Simulation summary

r2SCAN+rVV10 run on Mg2Hg3As2O8 [P-1] finished: magnetic moment = 0.00 μB/atom
r2SCAN+rVV10 run on Na5Ba2O [P-3m1] finished: magnetic moment = 0.00 μB/atom
r2SCAN+U run on NiMnI4 [Imma] finished: magnetic moment = 0.00 μB/atom
DFT-r2SCAN run on Sc2Ni2Se3 [Imm2] finished: magnetic moment = 0.00 μB/atom
PBE0 run on Na2CO3 [Cc] finished: magnetic moment = 0.00 μB/atom
DFT-r2SCAN run on NbTaBaO6 [P-1] finished: magnetic moment = 0.00 μB/atom
r2SCAN+rVV10 run on LaLi2KSb2 [P-3m1] finished: magnetic moment = 0.00 μB/atom
DFT-r2SCAN run on HfZr2Sb3 [Cmcm] (remark: the magnetic order is undecided) finished: magnetic moment = 0.03 μB/atom
DFT-HSE06 run on SnYSbO6 [P312] finished: magnetic moment = 0.00 μB/atom
DFT-r2SCAN run on bismuth niobate [I-4m2] finished: magnetic moment = 0.00 μB/atom
r2SCAN+rVV10 run on PbKHS2 [Cm] finished: magnetic moment = 0.00 μB/atom
DFT-r2SCAN run on radium carbonate [R3m] finished: magnetic moment = 0.00 μB/atom
DFT-r2SCAN run on Au2LuLi [Fm-3m] finished: magnetic moment = 0.00 μB/atom
DFT-r2SCAN run on Th2YO [P-3m1] finished: magnetic moment = 0.06 μB/atom
DFT-r2SCAN run on TlBiF6 [R-3] finished: magnetic moment = 0.00 μB/atom
DFT-r2SCAN run on KIrCdH6 [F-43m] finished: magnetic moment = 0.00 μB/atom
r2SCAN+rVV10 run on AcKS2 [P63/mmc] finished: magnetic moment = 0.00 μB/atom
r2SCAN+rVV10 run on IrSi3P3 [P1] finished: magnetic moment = 0.00 μB/atom
DFT-r2SCAN run on NiMgLiGe [F-43m] finished: magnetic moment = 0.00 μB/atom
DFT-r2SCAN run on ReRhPt [I4mm] finished: magnetic moment = 0.00 μB/atom
DFT-r2SCAN run on InAcSe2 [R-3m] finished: magnetic moment = 0.00 μB/atom
DFT-r2SCAN run on BeZr2P2 [P63/mmc] finished: magnetic moment = 0.00 μB/atom
DFT-r2SCAN run on ZnCu2Ni [P4/mmm] finished: magnetic moment = 0.00 μB/atom
DFT-r2SCAN run on palladium diphosphide [C2/c] finished: magnetic moment = 0.00 μB/atom